First-principles data

Th₄Si₃Te₂ in P-6m2 was studied in r2SCAN meta-GGA, where its formation energy equals -0.99 eV per atom.
Li₆BeO₄ in P6₃mc was studied in r2SCAN meta-GGA, where its formation energy equals -2.15 eV per atom.
La₃ScAl₂H₁₈ in P-3 was studied in r2SCAN meta-GGA, where its formation energy equals -0.42 eV per atom.
MoO₃ in P6₃/m was studied in r²SCAN+rVV10, where its formation energy equals -2.04 eV per atom. Measurements on MoO3 (Pnma) find a formation enthalpy of -744.6 kJ/mol (298 K).
CuScS2 in P3m1 was studied in HSE06 hybrid DFT, where its formation energy equals -1.49 eV per atom.
Mg₂IrH₃ in Cmmm was studied in r2SCAN meta-GGA, where its formation energy equals -0.39 eV per atom.
Within HSE06 hybrid DFT, KBi₃O₄Cl₂ in Amm2 is found to have a formation energy of -1.35 eV per atom.
Sn2(BO3)F in P321 was studied in r²SCAN+rVV10, where its formation energy equals -2.02 eV per atom.